Computed values

crystal & space group & case & method & remark & net magnetic moment μ [μB per atom] \\
\hline
V$_3$PO$_7$ & - & thin (11$\bar{2}$0)-oriented layer, ~8 Å thick, indexed on the ordered crystal's axes, outermost V replaced by Mn & r²SCAN & - & 0.73 \\
Co$_6$Ir$_6$Mo$_3$Nb & Imm2, #44 & - & GGA-PBEsol & - & 0.17 \\
NiBa$_2$B$_2$O$_6$(100) & C2/m, #12 & t$_{film}$ = 12.3 Å & GGA-PBEsol & - & 0.18 \\
GaMn$_2$W(110) & P4/mmm, #123 & t$_{film}$ = 4.2 Å & HSE & - & 1.31 \\
FeCrRe$_8$Si$_6$ & I$\bar{4}$2m, #121 & - & LDA & - & 0.12 \\
VAl$_2$O$_5$(001) & Cmcm, #63 & t$_{film}$ = 14.3 Å & r²SCAN-L & - & 0.12 \\
U3O8 & P-62m & (10-10) surface, 5.9 Å film & GGA-PBEsol & - & 0.18 \\
Ga$_3$CuGd(100) & I4mm, #107 & t$_{film}$ = 8.2 Å & HSE & - & 1.42 \\
NdH2O2Cl & P2_1/m & - & GAM & - & 0.50 \\
Mn$_2$Ge(10$\bar{1}$0) & P6$_3$/mmc, #194 & t$_{film}$ = 7.1 Å & HSE & - & 2.49 \\
Ni$_4$Pd$_3$Co$_2$(001) & C2/m, #12 & t$_{film}$ = 22.0 Å & r²SCAN & - & 0.90 \\
ZnAgTi$_4$ & - & thin (110)-oriented layer, thickness ≈ 8 Å, Cu substituted for the outermost Ag & HSEsol & - & 0.46 \\
Fe3Pt2Ni2 & P-1 & - & GGA-PBEsol & - & 1.45 \\
Fe$_3$Mn$_5$Nb$_8$ & Pm$\bar{3}$m, #221 & - & HISS & - & 0.21 \\
Cr5Ir & P4/mmm & - & GGA-PBEsol & - & 0.07 \\
Fe$_2$P$_2$O$_7$ & - & thin (010)-oriented layer, thickness ≈ 12 Å, Co substituted for the outermost Fe & HISS & - & 0.67 \\
SnNi$_2$Pu$_2$(100) & P4/mbm, #127 & t$_{film}$ = 10.6 Å & GGA-PBEsol & not the ground state & 2.09 \\
PdNb & - & thin (100)-oriented layer, ~9 Å thick, indexed on the ordered crystal's axes, outermost Nb replaced by V & v2-sregTM & - & 0.26 \\
Co$_2$TiSc & P4/mmm, #123 & - & GGA-PBEsol & - & 0.17 \\
perovskite InGdO$_3$(100) & - & t$_{film}$ = 8.8 Å & HSE & - & 1.40 \\
AlFe$_2$(110) & I4$_1$/amd, #141 & t$_{film}$ = 6.3 Å & HSE & - & 1.90 \\
U$_2$Sb$_2$BiAs & P$\bar{4}$m2, #115 & - & r²SCAN & doubtful: the cells may be in different spin or electronic states, so their differences needn't come from the stated change & 0.64 \\
Al$_3$Pd$_2$Co(110) & P4/mmm, #123 & t$_{film}$ = 4.1 Å & GGA-PBEsol & - & 0.17 \\
TiCrMnAl & F-43m & (110) surface, 4.2 Å film & rMS-RPBEl & doubtful & 1.36 \\